Computed values

hydroxylated α-Al2O3(0001) with 15.3 bridging OH/nm², reaction O-H* + Mo(NtBu)2(NMe2)2 → O-Mo(NtBu)2(NMe2)* + HNMe2 (first ligand exchange), surface cell area 1.37 nm² by r2SCAN+rVV10 (remark: not checked against measurements) -> E_ads before reaction (negative = bound) -1.03 eV
α-cristobalite SiO2(101) with 4.9 single silanols per nm², surface O atom (bonded to Si, and to Mo of the adsorbate; 0.1 Å above the adsorbate-free surface's top heavy atom) beside the adsorbed product of the step O-MoOCl3* + H2S → O-MoOCl2(SH)* + HCl (earlier: MoOCl4 binds at O-H and loses Cl as HCl), coverage 0.61 per nm² by r2SCAN ΔSCF on r2SCAN+rVV10 geometries (remark: its lab check passed, but had no case like this; the product may have lower forms; less sure, as electrons probably drifted into a level that the hole pulls down) -> EB(O 1s) (adsorbate-free surface E_vac = 0, calibrated to one experimental line) 538.06 eV, O 1s CLS relative to the substrate component 0.09 eV, final-state component of the O 1s CLS (referenced to the substrate line) -1.27 eV
4H-SiC, H_i-Cl_C associate, 4H polytype, charge +2, Cs symmetry, atom: the defect's H, with 1 Si as neighbours by r2SCAN (remark: the structure may be metastable in r2SCAN) -> maximum eigenvalue of the atom's 3×3 on-site Hessian block (all other atoms frozen) 19.4 eV/Å², on-site IFC (intermediate axis, other atoms fixed) 6.98 eV/Å², lowest eigenvalue of the single-atom Hessian (all other atoms frozen) 5.87 eV/Å², harmonic zero-point energy difference (H minus D) 88 meV
reaction Al(N(CH3)2)(EtCp)* → Al(EtCp)* + N(CH3)2* on Al/Ni-terminated NiAl(110) by RPBE//rev-vdW-DF2 (remark: this method puts whole depositions too far uphill) -> ΔE_rxn (species adsorbed separately) 0.18 eV
amorphous HfF4, reaction Hf* + 4 F* + 2 SiH4(g) → Hf vacancy + HfH2F2(g) + 2 SiH3F(g) at a top Hf atom (originally bonded to 6 F), surface unit cell of 1.39 nm² by rev-vdW-DF2//r2SCAN+rVV10 (remark: r2SCAN+rVV10 missed its lab check on which materials etch; one site of one small amorphous model) -> net reaction energy per atom removed 4.40 eV
a-InGaZnO4 at a low density of 5.24 g/cm³, O atom (bonded to 2 In and 1 Zn; to 2 In and 2 Zn without the defect; 3.02 Å from the defect) at an O vacancy holding two H (charge 0; as two H on metals; the missing O was bonded to 2 Ga and 2 Zn; nearest metals Ga at 1.8 Å, Zn at 2.1 Å, Ga at 2.7 Å, Zn at 2.7 Å and Zn at 3.6 Å) by r2SCAN (remark: not checked against measurements; a learned potential made the glass; includes a lasting rearrangement of the glass; with the core hole its sign may differ) -> initial-state contribution to the O 1s binding energy shift from the average over O atoms in the defect-free film -0.34 eV, initial-state O 1s core-level shift (CLS) from the same atom's binding energy in the pristine structure -0.19 eV
ring-C6 adsorbed on Ru(10-15), ring-C6: a ring of bare carbon atoms by r2SCAN+rVV10//rev-vdW-DF2 (remark: the same calculation in rev-vdW-DF2 missed its lab check) -> E_f (vs. CH4(g), H2(g)) 10.29 eV
amorphous In-Ga oxide (In:Ga = 3:1), O atom (bonded to 3 In and 1 Ga; 3.56 Å from the defect) at interstitial H (charge -1; as a hydroxyl; nearest metals In at 2.7 Å, In at 2.7 Å, In at 2.7 Å, In at 2.8 Å and In at 2.9 Å) by r2SCAN (remark: such values missed their lab check; a learned potential made the glass; it may ionize in a larger cell; metals trap two of the electrons, and in HSE06 such forms are almost never as stable as charge +1) -> electric quadrupole coupling constant C_Q of the O-17 nucleus 3.02 MHz, EFG tensor asymmetry 0.37
a Si dangling bond (backed by two Si and one O) near the interface of SiO2 on Si0.75Ge0.25(001) strained to Si, 0.7 Å into the Si0.75Ge0.25 from interface 2, total charge 0, reaction: Si• + H2O → Si-OH + H by HSE06 (remark: one path at one site in one model; the released atom ends up bonded, not free; an end point may not be fully relaxed; not checked against measurements) -> energy change from the isolated neutral dangling bond and gaseous H2O to the final state 0.09 eV
the gas-phase dissociative ionization e⁻ + Ni(N2) → Ni + N2⁺ + 2 e⁻ by r2SCAN-D4//ωB97X-D3(BJ) (remark: not checked against measurements; an electronic state is unsure) -> 0 K thermochemical threshold energy 16.45 eV
GaFCl⁻ formation by electron attachment to gas-phase GaFCl2 with loss of a neutral chlorine atom by PBE0-D3(BJ)//ωB97X-D3(BJ) (remark: not checked against measurements) -> 0 K thermochemical threshold energy 1.15 eV
[Ni(H2O)6]3+ (solvent: water), six-coordinate octahedral, total spin 1/2 by ωB97M-V/SMD//B3LYP-D4 with 12 explicit outer waters -> ⟨Σq_IAO⟩ of the outer waters 1.05 e